| crystal | symmetry | case | functional | remark | transition level above the bulk valence band (0/-1, in the bulk) [eV] |
|---|---|---|---|---|---|
| hexagonal SiC (silicon carbide) | P6$_{3}$mc | In on Si's site at the C core of the basal 90° Shockley partial, 4H polytype, Burgers vector 1/3⟨1-100⟩, line along ⟨11-20⟩, glide plane (0001), core structure: glide set, with the single-period reconstruction, one defect per 12.3 Å of line | r2SCAN | not checked against measurements | 0.22 |